First-principles data

In4AlBP2Bi4 (C222), 2:2 superlattice by vdW-DF-cx -> density of states within about 0.4 eV of the Fermi level 0.121 states/eV per atom
SnIn2ZnSr (I4mm) by SCAN -> density of states within about 0.4 eV of the Fermi level 0.265 states/eV per atom
GaAg2 (Cmcm) by HSEsol -> density of states within about 0.4 eV of the Fermi level 0.237 states/eV per atom
MoPdPt (Cmmm), 1 + 1 superlattice by optB88-vdW -> density of states within about 0.4 eV of the Fermi level 0.797 states/eV per atom
ordered GeAs0.5P0.5 (Aem2), 2:2 superlattice by DFT (LDA) -> density of states within about 0.4 eV of the Fermi level 0.268 states/eV per atom
Pt6AlGa (R-3m), 2 + 2 superlattice by optPBE-vdW -> density of states within about 0.4 eV of the Fermi level 0.607 states/eV per atom
ordered Cu5Al0.5In0.5 (P-62m), 1:1 superlattice by DFT-PBEsol -> density of states within about 0.4 eV of the Fermi level 0.282 states/eV per atom
Sn2Co2Cu2AuAg (Pmmm), 2:2 superlattice by DFT-r2SCAN -> density of states within about 0.4 eV of the Fermi level 0.457 states/eV per atom, spin polarisation near the Fermi level -33.50 %, largest spin moment on one atom 1.775 μB
SnMgSe2 (P4/mmm), 1:1 superlattice by EV93 -> density of states within about 0.4 eV of the Fermi level 0.094 states/eV per atom
NiMnPdCo (P3m1), 3:3 superlattice by DFT-r2SCAN -> density of states within about 0.4 eV of the Fermi level 0.853 states/eV per atom, spin polarisation near the Fermi level -62.68 %, largest spin moment on one atom 3.799 μB
RhIr4 (I4/m) by WC -> density of states within about 0.4 eV of the Fermi level 1.039 states/eV per atom
Y10CP (R-3m), 1 + 1 superlattice by DFT-r2SCAN -> density of states within about 0.4 eV of the Fermi level 1.205 states/eV per atom
Ga2Co2Sc (I4/mmm) by DFT-HSE06 -> density of states within about 0.4 eV of the Fermi level 0.433 states/eV per atom
FeMnWMoV4 (Pmm2), 1:1 superlattice by DFT-r2SCAN (remark: doubtful: the cells may be in different spin or electronic states, so their differences needn't come from the stated change) -> density of states within about 0.4 eV of the Fermi level 0.614 states/eV per atom
ZrS (P63/mmc) by GFN1-xTB (tight binding) -> density of states within about 0.4 eV of the Fermi level 3.206 states/eV per atom
CuNiSrSi (P6_3mc) by DFT-HSE06 -> density of states within about 0.4 eV of the Fermi level 0.341 states/eV per atom
W3Mo3Nb2Ta4 (R-3m), 1:1 superlattice by DFT-PBEsol -> density of states within about 0.4 eV of the Fermi level 0.733 states/eV per atom, shear modulus (Hill average) 83.11 GPa, Young's modulus (Hill average) 223.8 GPa, elastic constant C11 370.4 GPa, elastic constant C12 198.9 GPa, elastic constant C13 174.4 GPa
SrCaAu2Zn2 (Pmc21), 1 + 1 superlattice by DFT-PBEsol -> density of states within about 0.4 eV of the Fermi level 0.553 states/eV per atom
Ga2ZnIr2Co2Fe (P4/mmm), 2:2 superlattice by vdW-DF2 -> density of states within about 0.4 eV of the Fermi level 0.505 states/eV per atom, spin polarisation near the Fermi level -2.61 %, largest spin moment on one atom 2.723 μB
BiSnIn (P3m1) by DFT (LDA) -> density of states within about 0.4 eV of the Fermi level 0.507 states/eV per atom
MoPt2 (I4/mmm) by AM05 -> density of states within about 0.4 eV of the Fermi level 0.719 states/eV per atom
Ti3Si (Pmmn) by MS-PBEl (remark: doubtful: the average over energy may be far from the value at the Fermi level itself, and can even change the other way) -> density of states within about 0.4 eV of the Fermi level 0.867 states/eV per atom
Mg4CdZnTi2 (P4/mmm), 2:2 superlattice by DFT-r2SCAN -> density of states within about 0.4 eV of the Fermi level 0.793 states/eV per atom
USi2 (uranium disilicide) (I4_1/amd) by PBEsol+SOC -> density of states within about 0.4 eV of the Fermi level 1.747 states/eV per atom